an isolated pair of neutral Nb and Bi atoms, lowest electronic state found; scalar-relativistic r2SCAN; energy of the next electron configuration found above the lowest (2 Å apart): 0.10 eV; energy of the next electron configuration found above the lowest (2.2 Å apart): 0.56 eV; energy of the next electron configuration found above the lowest (2.4 Å apart): 0.61 eV
an isolated pair of neutral Tc and Pt atoms, lowest electronic state found; scalar-relativistic r2SCAN; energy of the next electron configuration found above the lowest (0.9 Å apart): 0.18 eV; energy of the next electron configuration found above the lowest (1 Å apart): 0.24 eV; energy of the next electron configuration found above the lowest (1.1 Å apart): 0.02 eV; energy of the next electron configuration found above the lowest (1.2 Å apart): 0.09 eV; energy of the next electron configuration found above the lowest (1.3 Å apart): 0.40 eV; energy of the next electron configuration found above the lowest (1.4 Å apart): 0.62 eV